Relaxed structures from a DFT study of interstitial H near the interface of pseudomorphic In0.5Ga0.5P on GaAs(001)

They can include metastable forms and reference structures, such as a clean host or a free molecule. Learned potentials proposed many of the starting structures, and made any amorphous part.

A periodic cell (As48Ga76HIn20P48, net moment 1 μB), relaxed in r2SCAN:
193
Lattice="11.3359 0 0 0 11.3359 0 0 0 33.8213" pbc="T T T"
Ga 11.326 0.007 0.648
Ga 2.826 2.844 0.614
Ga 8.494 2.84 0.617
Ga 5.66 5.675 0.649
Ga 2.827 8.508 0.617
Ga 8.495 8.51 0.615
Ga 5.661 0.007 0.65
Ga 11.329 5.675 0.65
As 7.063 1.448 2.05
As 1.39 1.454 2.041
As 4.25 4.24 2.049
As 9.919 4.239 2.048
As 1.395 7.117 2.05
As 7.062 7.118 2.045
As 4.251 9.908 2.048
As 9.918 9.909 2.049
Ga 2.816 0.018 3.427
Ga 8.489 0.011 3.443
Ga 2.823 5.68 3.443
Ga 8.489 5.68 3.435
Ga 5.655 2.845 3.481
Ga 11.323 2.846 3.483
Ga 5.657 8.512 3.481
Ga 11.324 8.515 3.481
As 4.22 1.425 4.866
As 9.898 1.424 4.878
As 1.406 4.274 4.878
As 7.075 4.276 4.871
As 4.234 7.092 4.878
As 9.896 7.091 4.871
As 7.074 9.939 4.878
As 1.406 9.952 4.866
Ga 5.635 0.013 6.279
Ga 11.32 0.016 6.295
Ga 2.818 2.85 6.291
Ga 8.482 2.853 6.286
Ga 5.657 5.682 6.295
Ga 11.317 5.687 6.29
Ga 2.821 8.534 6.276
Ga 8.487 8.513 6.291
As 1.401 1.433 7.711
As 7.039 1.44 7.681
As 4.235 4.269 7.706
As 9.9 4.269 7.703
As 1.394 7.132 7.681
As 7.068 7.102 7.713
As 4.236 9.932 7.713
As 9.9 9.934 7.706
Ga 2.818 0.016 9.13
Ga 8.443 0.015 9.082
Ga 5.646 2.848 9.127
Ga 11.316 2.854 9.117
Ga 2.819 5.727 9.082
Ga 8.486 5.684 9.13
Ga 5.653 8.517 9.135
Ga 11.322 8.524 9.127
As 9.845 1.436 10.482
As 1.399 4.324 10.482
As 7.064 4.263 10.543
As 4.235 7.101 10.547
As 9.907 7.107 10.543
As 7.07 9.934 10.547
As 4.239 1.426 10.555
As 1.409 9.931 10.555
Ga 11.232 0 11.872
Ga 2.835 2.939 11.876
Ga 5.662 0.009 11.982
Ga 8.482 2.847 11.96
Ga 5.653 5.678 11.966
Ga 11.323 5.688 11.956
Ga 2.826 8.507 11.986
Ga 8.493 8.517 11.97
As 1.105 1.728 13.064
As 7.096 1.41 13.391
As 4.243 4.256 13.391
As 9.865 4.308 13.372
As 1.421 7.071 13.391
As 7.093 7.074 13.381
As 4.299 9.874 13.4
As 9.919 9.931 13.392
H 2.081 0.738 14.047
Ga 5.673 2.822 14.791
Ga 11.254 2.917 14.791
Ga 2.838 5.666 14.835
Ga 8.483 5.688 14.829
Ga 0.012 8.496 14.792
Ga 5.701 8.469 14.794
Ga 8.505 11.332 14.834
Ga 3.034 11.133 15.043
As 9.949 1.426 16.222
As 1.419 4.211 16.222
As 7.083 4.217 16.226
As 4.277 7.091 16.234
As 9.942 7.097 16.227
As 7.091 9.882 16.233
As 4.336 1.427 16.295
As 1.418 9.82 16.299
Ga 5.679 5.648 17.633
Ga 0.016 5.651 17.63
Ga 0.024 11.324 17.638
Ga 2.846 2.811 17.672
Ga 8.518 2.818 17.663
Ga 2.851 8.443 17.714
Ga 8.522 8.491 17.667
Ga 5.725 11.318 17.677
P 1.488 1.319 18.966
P 7.186 1.321 18.988
P 4.206 4.318 18.962
P 9.876 4.322 18.954
P 1.483 6.954 18.99
P 7.154 6.988 18.955
P 4.215 9.984 18.967
P 9.882 9.994 18.962
In 0.012 2.824 20.377
In 5.684 2.819 20.376
Ga 2.849 5.633 20.416
Ga 8.514 5.656 20.392
In 0.015 8.487 20.376
In 5.687 8.484 20.383
Ga 2.853 11.318 20.4
Ga 8.537 11.323 20.416
P 4.135 1.418 21.802
P 9.813 1.422 21.815
P 1.559 4.213 21.815
P 7.229 4.226 21.799
P 4.134 7.082 21.804
P 9.799 7.087 21.799
P 1.562 9.891 21.801
P 7.234 9.892 21.804
Ga 2.847 2.814 23.24
Ga 8.514 2.825 23.233
In 0.01 5.657 23.209
In 5.683 5.654 23.212
Ga 2.848 8.488 23.232
Ga 8.515 8.489 23.234
In 0.021 11.322 23.216
In 5.682 11.323 23.208
P 1.548 1.404 24.647
P 7.212 1.41 24.637
P 4.144 4.24 24.639
P 9.81 4.244 24.639
P 1.543 7.077 24.637
P 7.212 7.076 24.64
P 4.144 9.909 24.637
P 9.812 9.909 24.638
Ga 2.842 5.66 26.049
Ga 8.511 11.329 26.049
In 0.008 2.826 26.064
In 5.677 2.825 26.066
Ga 8.511 5.661 26.052
In 0.009 8.493 26.065
In 5.677 8.493 26.064
Ga 2.846 11.325 26.055
P 4.14 1.4 27.476
P 9.806 1.401 27.473
P 1.539 4.259 27.473
P 7.207 4.259 27.474
P 4.138 7.068 27.473
P 9.807 7.069 27.475
P 1.539 9.925 27.475
P 7.207 9.927 27.473
Ga 2.837 2.831 28.868
Ga 8.505 2.831 28.868
In 0.004 5.664 28.92
In 5.671 5.664 28.919
Ga 2.838 8.498 28.869
Ga 8.505 8.499 28.868
In 0.004 11.332 28.919
In 5.672 11.331 28.92
P 1.547 1.444 30.308
P 7.215 1.444 30.307
P 4.119 4.225 30.308
P 9.786 4.225 30.308
P 1.547 7.112 30.308
P 7.215 7.112 30.308
P 4.119 9.893 30.309
P 9.787 9.893 30.308
Ga 2.832 0.002 31.702
Ga 8.499 0.002 31.7
In 5.666 2.835 31.747
In 11.334 2.835 31.747
Ga 2.832 5.671 31.7
Ga 8.499 5.67 31.702
In 5.666 8.503 31.748
In 11.334 8.503 31.747
P 4.183 1.333 33.147
P 9.849 1.333 33.145
P 1.472 4.349 33.144
P 7.14 4.347 33.146
P 4.183 7 33.146
P 9.851 7.001 33.147
P 1.472 10.015 33.147
P 7.14 10.016 33.145

A periodic cell (As48Ga76HIn20P48, net moment 1 μB), relaxed in r2SCAN:
193
Lattice="11.3359 0 0 0 11.3359 0 0 0 33.8213" pbc="T T T"
Ga 2.833 2.838 0.625
Ga 8.502 2.837 0.625
Ga 2.834 8.506 0.625
Ga 8.501 8.505 0.625
Ga 0 0.004 0.659
Ga 5.668 0.003 0.658
Ga -0.001 5.671 0.658
Ga 5.667 5.672 0.658
As 1.406 1.443 2.059
As 7.074 1.442 2.058
As 4.261 4.234 2.058
As 9.93 4.233 2.059
As 1.406 7.11 2.058
As 7.074 7.111 2.059
As 4.262 9.901 2.059
As 9.93 9.901 2.058
Ga 2.835 0.005 3.452
Ga 8.503 0.005 3.452
Ga 0.001 2.839 3.494
Ga 5.669 2.839 3.491
Ga 2.835 5.673 3.452
Ga 8.503 5.672 3.452
Ga 0.001 8.507 3.493
Ga 5.669 8.507 3.494
As 4.248 1.415 4.888
As 9.916 1.414 4.889
As 1.423 4.264 4.89
As 7.09 4.263 4.887
As 4.247 7.083 4.889
As 9.915 7.082 4.888
As 1.423 9.932 4.888
As 7.091 9.932 4.889
Ga 0.004 0.006 6.307
Ga 5.671 0.008 6.307
Ga 2.838 2.841 6.303
Ga 8.503 2.839 6.303
Ga 0.002 5.675 6.307
Ga 5.67 5.672 6.306
Ga 2.836 8.509 6.304
Ga 8.505 8.508 6.303
As 1.422 1.424 7.721
As 7.088 1.424 7.723
As 4.254 4.257 7.723
As 9.92 4.256 7.719
As 1.418 7.094 7.722
As 7.087 7.09 7.718
As 4.253 9.927 7.721
As 9.924 9.923 7.721
Ga 2.841 0.011 9.143
Ga 8.505 0.002 9.139
Ga 0.005 2.843 9.131
Ga 5.671 2.84 9.138
Ga 2.833 5.675 9.14
Ga 8.505 5.676 9.138
Ga 0.005 8.51 9.141
Ga 5.672 8.509 9.13
As 9.932 1.422 10.548
As 4.252 7.102 10.549
As 7.088 9.915 10.549
As 4.26 1.429 10.562
As 1.415 4.255 10.552
As 7.086 4.259 10.555
As 9.924 7.093 10.555
As 1.421 9.927 10.558
Ga 0.011 0.011 11.977
Ga 5.682 0.005 11.974
Ga 2.842 2.852 11.982
Ga 8.531 2.856 11.958
Ga 0.005 5.676 11.969
Ga 5.678 5.696 11.961
Ga 2.84 8.514 11.98
Ga 8.507 8.508 11.973
As 1.432 1.419 13.397
As 7.159 1.391 13.37
As 4.225 4.324 13.377
As 9.923 4.27 13.394
As 1.418 7.091 13.39
As 7.096 7.087 13.393
As 4.252 9.937 13.397
As 9.923 9.929 13.388
H 4.676 1.652 13.591
Ga 5.578 2.762 14.714
Ga 2.836 0.005 14.847
Ga 0.003 2.836 14.787
Ga 2.819 5.698 14.842
Ga 8.483 5.652 14.833
Ga 5.667 8.505 14.788
Ga 11.326 8.497 14.789
Ga 8.529 11.322 14.849
As 9.938 1.443 16.231
As 1.404 4.233 16.227
As 7.031 4.186 16.183
As 4.262 7.116 16.231
As 9.917 7.098 16.221
As 1.395 9.89 16.226
As 7.071 9.898 16.227
As 4.24 1.427 16.284
Ga 8.482 2.832 17.644
Ga 5.662 5.649 17.608
Ga 11.326 5.667 17.625
Ga 5.671 11.325 17.649
Ga 11.333 11.331 17.632
Ga 2.815 2.843 17.687
Ga 2.826 8.502 17.664
Ga 8.496 8.496 17.66
P 9.847 4.331 18.943
P 7.132 6.987 18.942
P 1.46 1.329 18.965
P 7.14 1.331 18.959
P 4.189 4.339 18.96
P 1.464 6.998 18.953
P 4.188 9.997 18.963
P 9.856 9.999 18.953
Ga 2.829 -0.001 20.397
In 5.662 2.833 20.371
In 11.317 2.834 20.37
Ga 2.826 5.67 20.394
Ga 8.494 5.664 20.385
In 5.663 8.487 20.367
In 11.33 8.5 20.37
Ga 8.498 11.332 20.393
P 4.115 1.43 21.798
P 9.78 1.428 21.8
P 1.537 4.234 21.792
P 7.21 4.236 21.796
P 4.113 7.096 21.8
P 9.78 7.095 21.792
P 1.541 9.902 21.797
P 7.208 9.898 21.791
Ga 2.826 2.834 23.225
Ga 8.494 2.833 23.229
In 5.663 5.665 23.205
In 11.329 5.667 23.203
Ga 2.828 8.501 23.229
Ga 8.496 8.499 23.225
In 5.664 11.332 23.202
In 11.331 11.335 23.206
P 1.529 1.417 24.634
P 7.196 1.415 24.634
P 4.127 4.249 24.634
P 9.796 4.25 24.634
P 1.528 7.084 24.633
P 7.197 7.084 24.634
P 4.129 9.918 24.634
P 9.796 9.916 24.633
Ga 2.83 0 26.048
Ga 8.497 -0.001 26.048
Ga 2.829 5.668 26.048
Ga 8.497 5.668 26.048
In 5.662 2.833 26.061
In 11.331 2.834 26.062
In 5.664 8.502 26.062
In 11.331 8.502 26.062
P 4.129 1.405 27.474
P 9.797 1.404 27.472
P 1.53 4.263 27.473
P 7.197 4.263 27.472
P 4.129 7.073 27.472
P 9.797 7.073 27.473
P 1.53 9.931 27.472
P 7.198 9.931 27.473
In 5.665 0.001 28.921
In 11.333 0.001 28.92
Ga 2.831 2.835 28.869
Ga 8.498 2.835 28.868
In 5.665 5.669 28.92
In 11.333 5.669 28.921
Ga 2.831 8.503 28.869
Ga 8.499 8.503 28.869
P 1.545 1.445 30.311
P 7.214 1.445 30.311
P 4.117 4.226 30.311
P 9.784 4.226 30.311
P 1.546 7.113 30.311
P 7.213 7.112 30.311
P 4.117 9.894 30.311
P 9.785 9.894 30.311
Ga 2.832 0.002 31.706
Ga 8.5 0.002 31.706
Ga 2.832 5.67 31.706
Ga 8.5 5.67 31.706
In 5.666 2.837 31.752
In 11.334 2.837 31.752
In 5.666 8.504 31.752
In 11.334 8.505 31.753
P 4.188 1.329 33.153
P 9.856 1.329 33.153
P 1.477 4.344 33.152
P 7.145 4.344 33.153
P 4.188 6.998 33.153
P 9.856 6.997 33.153
P 1.477 10.012 33.153
P 7.145 10.012 33.152

A periodic cell (As48Ga76HIn20P48, charge -1), relaxed in r2SCAN:
193
Lattice="11.3359 0 0 0 11.3359 0 0 0 33.8213" pbc="T T T"
Ga 2.828 2.844 0.617
Ga 8.496 2.838 0.621
Ga 2.829 8.506 0.621
Ga 8.497 8.51 0.619
Ga 5.664 0.005 0.654
Ga 11.326 0.006 0.65
Ga 5.661 5.673 0.652
Ga 11.332 5.674 0.655
As 1.388 1.456 2.037
As 4.252 4.239 2.05
As 9.924 4.236 2.047
As 7.064 7.117 2.043
As 4.253 9.906 2.048
As 9.92 9.907 2.05
As 7.066 1.446 2.052
As 1.399 7.115 2.052
Ga 2.814 0.02 3.424
Ga 8.492 5.678 3.435
Ga 8.493 0.009 3.452
Ga 5.657 2.843 3.487
Ga 11.326 2.844 3.492
Ga 2.825 5.677 3.453
Ga 5.66 8.51 3.486
Ga 11.327 8.513 3.487
As 4.214 1.423 4.862
As 9.903 1.422 4.884
As 1.409 4.27 4.884
As 7.081 4.275 4.868
As 4.237 7.091 4.88
As 9.899 7.086 4.868
As 7.076 9.936 4.88
As 1.407 9.959 4.862
Ga 5.626 0.01 6.278
Ga 11.326 0.015 6.311
Ga 2.82 2.844 6.308
Ga 8.486 2.854 6.296
Ga 5.663 5.678 6.3
Ga 11.316 5.684 6.3
Ga 2.824 8.544 6.274
Ga 8.492 8.507 6.296
As 1.402 1.433 7.728
As 7.022 1.444 7.665
As 4.24 4.273 7.706
As 9.907 4.262 7.713
As 1.392 7.148 7.665
As 7.072 7.098 7.716
As 4.239 9.93 7.718
As 9.896 9.929 7.706
Ga 8.427 0.024 9.066
Ga 5.647 2.848 9.138
Ga 2.811 5.742 9.068
Ga 8.491 5.68 9.14
Ga 5.658 8.512 9.148
Ga 11.322 8.523 9.137
Ga 2.822 0.012 9.15
Ga 11.318 2.853 9.163
As 9.837 1.39 10.47
As 1.446 4.33 10.472
As 4.242 7.09 10.546
As 7.081 9.927 10.546
As 4.259 1.413 10.566
As 7.077 4.251 10.553
As 9.918 7.094 10.553
As 1.422 9.911 10.566
Ga 2.846 2.892 11.921
Ga 11.277 11.325 11.915
Ga 8.525 2.838 11.965
Ga 11.333 5.646 11.962
Ga 5.658 5.668 11.971
Ga 2.846 8.497 11.997
Ga 8.504 8.513 11.974
Ga 5.674 11.325 11.993
As 0.759 2.074 12.723
As 7.107 1.409 13.392
As 4.261 4.243 13.403
As 9.856 4.319 13.412
As 1.423 7.061 13.393
As 7.069 7.099 13.383
As 4.274 9.899 13.42
As 9.932 9.914 13.403
H 2.008 0.791 14.05
Ga 5.682 2.812 14.808
Ga 11.292 2.879 14.802
Ga 2.842 5.653 14.832
Ga 8.461 5.71 14.819
Ga 0.023 8.488 14.809
Ga 5.678 8.492 14.795
Ga 8.519 11.329 14.832
Ga 2.914 11.247 14.935
As 9.958 1.416 16.238
As 1.429 4.202 16.237
As 7.089 4.22 16.234
As 4.279 7.085 16.236
As 9.939 7.092 16.235
As 7.096 9.882 16.235
As 4.324 1.404 16.28
As 1.44 9.83 16.287
Ga 0.02 5.646 17.627
Ga 5.681 5.644 17.633
Ga 0.032 11.304 17.632
Ga 2.866 2.803 17.665
Ga 8.523 2.814 17.66
Ga 2.851 8.448 17.7
Ga 8.527 8.49 17.666
Ga 5.719 11.319 17.662
P 1.493 1.312 18.964
P 7.181 1.318 18.986
P 4.209 4.317 18.97
P 9.88 4.318 18.96
P 1.485 6.958 18.988
P 7.157 6.984 18.959
P 4.218 9.981 18.968
P 9.882 9.991 18.971
In 0.018 2.816 20.368
In 5.687 2.816 20.373
Ga 2.847 5.635 20.41
Ga 8.517 5.653 20.389
In 0.017 8.483 20.373
In 5.688 8.482 20.376
Ga 2.855 11.316 20.393
Ga 8.534 11.324 20.409
P 4.135 1.416 21.805
P 9.813 1.422 21.816
P 1.559 4.211 21.816
P 7.232 4.224 21.804
P 4.134 7.082 21.806
P 9.8 7.085 21.804
P 1.564 9.889 21.804
P 7.234 9.89 21.806
Ga 2.848 2.814 23.235
Ga 8.517 2.824 23.232
In 0.011 5.654 23.205
In 5.683 5.653 23.206
Ga 2.848 8.488 23.229
Ga 8.516 8.488 23.231
In 0.02 11.32 23.21
In 5.683 11.321 23.204
P 1.547 1.403 24.646
P 7.213 1.407 24.639
P 4.145 4.24 24.64
P 9.811 4.243 24.643
P 1.544 7.074 24.638
P 7.212 7.074 24.64
P 4.144 9.909 24.639
P 9.813 9.908 24.64
Ga 2.843 5.659 26.048
Ga 8.511 11.327 26.048
In 0.009 2.824 26.063
In 5.678 2.824 26.063
Ga 8.51 5.66 26.051
In 0.01 8.492 26.063
In 5.677 8.492 26.062
Ga 2.845 11.325 26.052
P 4.14 1.399 27.476
P 9.807 1.4 27.475
P 1.54 4.258 27.474
P 7.207 4.258 27.474
P 4.139 7.068 27.474
P 9.807 7.068 27.475
P 1.54 9.925 27.475
P 7.208 9.926 27.474
Ga 2.838 2.83 28.868
Ga 8.506 2.83 28.868
In 0.004 5.663 28.919
In 5.672 5.663 28.919
Ga 2.838 8.498 28.868
Ga 8.506 8.498 28.868
In 0.005 11.331 28.919
In 5.673 11.33 28.919
P 1.549 1.443 30.309
P 7.216 1.444 30.307
P 4.12 4.224 30.309
P 9.788 4.224 30.309
P 1.548 7.112 30.307
P 7.217 7.111 30.309
P 4.12 9.892 30.309
P 9.788 9.892 30.308
Ga 2.833 0.001 31.704
Ga 8.5 0.001 31.7
In -0.001 2.835 31.75
Ga 2.833 5.67 31.7
Ga 8.501 5.669 31.704
In 5.668 2.834 31.75
In 0 8.502 31.75
In 5.668 8.502 31.75
P 4.185 1.331 33.147
P 9.85 1.331 33.143
P 1.474 4.349 33.142
P 7.142 4.345 33.147
P 4.184 6.998 33.145
P 9.854 6.999 33.147
P 1.474 10.014 33.147
P 7.142 10.015 33.144

A periodic cell (As48Ga76HIn20P48, net moment 1 μB), relaxed in r2SCAN:
193
Lattice="11.3359 0 0 0 11.3359 0 0 0 33.8213" pbc="T T T"
Ga 0.006 0.009 0.648
Ga 5.674 0.009 0.649
Ga 2.843 2.845 0.61
Ga 8.508 2.842 0.617
Ga 0.006 5.677 0.649
Ga 5.674 5.677 0.649
Ga 2.84 8.511 0.617
Ga 8.508 8.511 0.613
As 7.081 1.448 2.049
As 1.417 1.452 2.039
As 4.269 4.239 2.047
As 9.938 4.239 2.047
As 1.412 7.116 2.049
As 7.081 7.117 2.044
As 4.269 9.908 2.047
As 9.936 9.906 2.046
Ga 2.844 0.02 3.433
Ga 8.512 0.01 3.44
Ga 2.844 5.681 3.44
Ga 8.512 5.682 3.436
Ga 0.017 2.847 3.475
Ga 5.678 2.847 3.482
Ga 0.007 8.514 3.482
Ga 5.68 8.515 3.478
As 4.257 1.423 4.877
As 9.936 1.419 4.865
As 1.433 4.273 4.877
As 7.103 4.274 4.872
As 4.258 7.093 4.872
As 9.921 7.09 4.877
As 7.1 9.937 4.877
As 1.429 9.952 4.865
Ga 0.01 0.013 6.296
Ga 5.682 0.014 6.292
Ga 8.532 2.849 6.269
Ga 2.849 2.852 6.29
Ga 0.011 5.684 6.292
Ga 5.683 5.686 6.288
Ga 2.846 8.535 6.269
Ga 8.512 8.515 6.295
As 1.429 1.434 7.707
As 7.128 1.429 7.68
As 4.27 4.271 7.702
As 9.933 4.26 7.706
As 1.424 7.132 7.679
As 7.095 7.1 7.713
As 4.26 9.934 7.706
As 9.93 9.931 7.714
Ga 2.847 0.022 9.124
Ga 8.516 0.015 9.131
Ga 0.019 2.849 9.124
Ga 5.726 2.852 9.079
Ga 2.85 5.729 9.08
Ga 8.518 5.678 9.125
Ga 0.013 8.518 9.13
Ga 5.675 8.521 9.124
As 4.329 1.434 10.481
As 1.427 4.33 10.48
As 7.1 4.261 10.543
As 4.261 7.105 10.544
As 9.927 7.095 10.547
As 7.088 9.928 10.547
As 9.935 1.433 10.553
As 1.428 9.935 10.552
Ga 3.003 3.009 11.764
Ga 5.678 0.017 11.965
Ga 8.507 2.84 11.97
Ga 0.014 5.683 11.964
Ga 5.685 5.687 11.958
Ga 2.838 8.511 11.971
Ga 8.469 8.473 11.963
Ga 11.251 11.253 11.962
H 2.039 2.021 12.677
As 7.097 1.413 13.39
As 4.279 4.296 13.386
As 9.921 4.264 13.383
As 1.423 7.088 13.389
As 7.08 7.07 13.4
As 4.246 9.938 13.385
As 9.852 9.869 13.395
As 1.074 1.062 13.755
Ga 5.661 2.827 14.779
Ga 2.825 5.667 14.822
Ga 8.493 5.657 14.834
Ga 5.654 8.498 14.789
Ga 11.318 8.487 14.796
Ga 8.484 11.323 14.841
Ga 11.244 2.849 14.879
Ga 2.846 11.244 14.929
As 4.257 1.435 16.23
As 1.4 4.225 16.229
As 7.057 4.216 16.23
As 4.247 7.097 16.23
As 9.918 7.09 16.234
As 7.054 9.887 16.234
As 9.864 1.428 16.285
As 1.385 9.831 16.286
Ga 5.655 5.659 17.626
Ga 11.321 5.651 17.641
Ga 5.649 11.324 17.642
Ga 11.317 11.322 17.639
Ga 2.821 2.824 17.667
Ga 8.445 2.817 17.705
Ga 2.813 8.448 17.704
Ga 8.487 8.49 17.666
P 1.459 1.322 18.957
P 7.099 1.314 18.992
P 4.181 4.327 18.959
P 9.84 4.321 18.964
P 1.451 6.964 18.991
P 7.126 6.989 18.957
P 4.176 9.985 18.962
P 9.844 9.991 18.965
In 5.637 2.829 20.394
In 11.32 2.822 20.375
Ga 2.821 5.642 20.412
Ga 8.488 5.66 20.397
In 5.656 8.491 20.376
In 11.318 8.491 20.382
Ga 2.819 11.323 20.396
Ga 8.484 11.322 20.405
P 4.097 1.418 21.81
P 9.775 1.42 21.801
P 1.532 4.216 21.81
P 7.202 4.23 21.802
P 4.108 7.087 21.802
P 9.772 7.089 21.805
P 1.533 9.896 21.801
P 7.201 9.891 21.807
Ga 2.817 2.82 23.242
Ga 8.491 2.828 23.23
In 5.658 5.662 23.212
In 11.325 5.66 23.209
Ga 2.824 8.494 23.23
Ga 8.49 8.493 23.236
In 5.656 11.329 23.209
In 11.325 11.329 23.209
P 1.52 1.407 24.645
P 7.192 1.411 24.636
P 4.123 4.243 24.637
P 9.791 4.244 24.637
P 1.525 7.079 24.636
P 7.192 7.079 24.641
P 4.123 9.911 24.637
P 9.792 9.912 24.638
Ga 2.827 5.664 26.049
Ga 8.495 11.333 26.049
In 5.662 2.831 26.063
In 11.327 2.832 26.067
Ga 8.495 5.664 26.051
In 5.661 8.5 26.065
In 11.33 8.499 26.063
Ga 2.827 11.33 26.052
P 4.128 1.402 27.472
P 9.795 1.402 27.474
P 1.528 4.261 27.473
P 7.197 4.26 27.474
P 4.128 7.07 27.472
P 9.797 7.07 27.472
P 1.528 9.927 27.475
P 7.197 9.929 27.473
In 5.666 0.002 28.919
In 11.334 0.002 28.919
Ga 2.832 2.835 28.867
Ga 8.499 2.834 28.867
In 5.666 5.67 28.918
In 11.334 5.67 28.919
Ga 2.832 8.502 28.867
Ga 8.5 8.502 28.867
P 1.547 1.445 30.307
P 7.216 1.445 30.307
P 4.119 4.227 30.307
P 9.786 4.226 30.307
P 1.547 7.114 30.307
P 7.215 7.113 30.308
P 4.119 9.894 30.307
P 9.786 9.894 30.307
Ga 2.837 0.005 31.7
Ga 8.504 0.005 31.7
In 0.003 2.84 31.747
In 5.672 2.841 31.745
Ga 2.837 5.674 31.699
Ga 8.505 5.673 31.7
In 0.003 8.508 31.746
In 5.67 8.508 31.747
P 4.195 1.333 33.143
P 9.861 1.333 33.145
P 1.482 4.349 33.144
P 7.15 4.347 33.146
P 4.193 7.001 33.145
P 9.862 7.001 33.144
P 1.482 10.015 33.146
P 7.15 10.016 33.145

A periodic cell (As48Ga76HIn20P48, charge -1), relaxed in r2SCAN:
193
Lattice="11.3359 0 0 0 11.3359 0 0 0 33.8213" pbc="T T T"
Ga 2.828 2.825 0.623
Ga 8.495 2.83 0.621
Ga 2.823 8.495 0.619
Ga 8.497 8.496 0.624
Ga 5.664 5.662 0.655
Ga 11.33 5.663 0.657
Ga 5.658 11.331 0.656
Ga 11.328 11.326 0.652
As 1.399 1.425 2.047
As 7.065 1.436 2.048
As 4.259 4.221 2.048
As 4.248 9.891 2.047
As 9.923 4.225 2.05
As 1.399 7.102 2.052
As 7.069 7.1 2.05
As 9.925 9.891 2.052
Ga 2.83 5.659 3.446
Ga 8.492 11.332 3.445
Ga 5.662 2.829 3.494
Ga 11.333 2.825 3.482
Ga 8.501 5.667 3.455
Ga 5.658 8.499 3.482
Ga 11.328 8.494 3.499
Ga 2.819 11.321 3.454
As 4.236 1.399 4.877
As 9.907 1.407 4.873
As 1.416 4.249 4.869
As 7.086 4.255 4.885
As 4.244 7.07 4.873
As 9.908 7.072 4.893
As 1.411 9.916 4.893
As 7.079 9.921 4.869
Ga 2.824 2.829 6.29
Ga 8.505 2.832 6.303
Ga 0.014 5.667 6.311
Ga 5.666 5.671 6.306
Ga 2.815 8.463 6.306
Ga 8.501 8.517 6.308
Ga 5.663 11.326 6.294
Ga 11.296 11.317 6.309
As 1.398 1.413 7.695
As 7.078 1.416 7.705
As 4.249 4.243 7.705
As 9.92 4.252 7.72
As 1.387 7.092 7.735
As 7.086 7.087 7.72
As 4.246 9.899 7.695
As 9.925 9.888 7.736
Ga 2.885 0.052 9.088
Ga 11.33 2.825 9.14
Ga 5.691 2.857 9.128
Ga 2.812 5.657 9.105
Ga 5.659 8.496 9.14
Ga 8.49 11.315 9.105
Ga 8.529 5.695 9.156
Ga 0.179 8.681 9.272
As 9.88 1.417 10.54
As 4.292 1.459 10.534
As 4.25 7.047 10.54
As 9.96 7.127 10.524
As 1.408 4.246 10.553
As 7.099 4.264 10.555
As 7.081 9.909 10.553
As 1.692 10.193 10.849
H 2.621 11.123 11.859
Ga 5.661 0 11.96
Ga 11.259 0.052 12.024
Ga 2.834 2.827 11.964
Ga 8.486 2.834 11.972
Ga 5.667 5.652 11.968
Ga 11.302 5.669 11.951
Ga 2.886 8.425 12.028
Ga 8.503 8.469 11.955
As 1.415 1.435 13.411
As 7.086 1.401 13.395
As 4.237 4.255 13.395
As 9.906 4.253 13.392
As 1.408 7.04 13.402
As 7.083 7.07 13.392
As 4.272 9.921 13.411
As 9.877 9.914 13.402
Ga 5.662 2.828 14.783
Ga 0.004 2.851 14.796
Ga 2.829 5.655 14.844
Ga 8.497 5.664 14.819
Ga -0.001 8.501 14.776
Ga 5.685 8.506 14.796
Ga 2.832 11.334 14.812
Ga 8.489 11.331 14.844
As 4.257 1.435 16.227
As 9.929 1.442 16.227
As 7.069 4.225 16.223
As 4.265 7.106 16.227
As 9.928 7.106 16.221
As 1.403 9.896 16.219
As 1.399 4.233 16.251
As 7.076 9.891 16.251
Ga 5.664 5.663 17.622
Ga 11.329 5.675 17.63
Ga 5.661 11.334 17.627
Ga 11.332 11.333 17.618
Ga 2.831 2.828 17.661
Ga 8.496 2.83 17.655
Ga 2.831 8.499 17.651
Ga 8.508 8.496 17.663
P 1.469 1.325 18.956
P 7.136 1.33 18.956
P 4.192 4.332 18.957
P 9.856 4.335 18.955
P 1.47 7.003 18.958
P 7.139 6.994 18.955
P 4.187 10.001 18.956
P 9.866 10.002 18.958
In 5.663 2.83 20.366
In 11.331 2.83 20.361
Ga 2.83 5.666 20.386
Ga 8.496 5.663 20.389
In -0.001 8.502 20.37
In 5.664 8.498 20.361
Ga 2.828 11.331 20.389
Ga 8.499 11.333 20.385
P 4.115 1.427 21.796
P 9.784 1.429 21.794
P 1.543 4.233 21.793
P 7.211 4.232 21.797
P 4.117 7.097 21.795
P 9.784 7.096 21.795
P 1.545 9.902 21.801
P 7.211 9.9 21.793
Ga 2.829 2.83 23.222
Ga 8.497 2.829 23.223
In 5.662 5.664 23.199
In 11.331 5.663 23.198
Ga 2.83 8.497 23.225
Ga 8.497 8.498 23.222
In 5.663 11.331 23.198
In 11.33 11.333 23.201
P 1.529 1.414 24.632
P 7.197 1.412 24.631
P 4.128 4.247 24.631
P 9.797 4.247 24.631
P 1.529 7.08 24.631
P 7.197 7.081 24.631
P 4.13 9.915 24.633
P 9.796 9.915 24.631
Ga 2.828 5.663 26.044
Ga 8.496 5.663 26.044
Ga 2.829 11.331 26.044
Ga 8.496 11.331 26.044
In 5.662 2.829 26.058
In 11.33 2.829 26.058
In 5.663 8.497 26.058
In 11.33 8.497 26.057
P 4.128 1.4 27.468
P 9.796 1.4 27.468
P 1.528 4.258 27.468
P 7.196 4.258 27.468
P 4.128 7.067 27.468
P 9.796 7.068 27.468
P 1.528 9.926 27.468
P 7.196 9.927 27.468
Ga 2.828 2.829 28.865
Ga 8.496 2.829 28.866
In 5.662 5.663 28.918
In 11.33 5.662 28.917
Ga 2.828 8.496 28.865
Ga 8.495 8.497 28.865
In 5.662 11.33 28.917
In 11.329 11.331 28.917
P 1.541 1.439 30.304
P 7.21 1.438 30.305
P 4.114 4.218 30.305
P 9.782 4.218 30.305
P 1.543 7.105 30.304
P 7.21 7.107 30.305
P 4.114 9.886 30.304
P 9.78 9.887 30.304
In 5.662 2.828 31.75
Ga 2.828 5.661 31.704
Ga 8.496 5.663 31.702
In 11.328 8.495 31.746
Ga 2.827 11.329 31.7
Ga 8.494 11.33 31.704
In 11.329 2.828 31.752
In 5.661 8.496 31.752
P 4.182 1.319 33.142
P 9.85 1.32 33.146
P 1.473 4.335 33.147
P 7.14 4.337 33.142
P 4.183 6.987 33.146
P 9.851 6.989 33.144
P 1.47 10.002 33.139
P 7.139 10.004 33.147
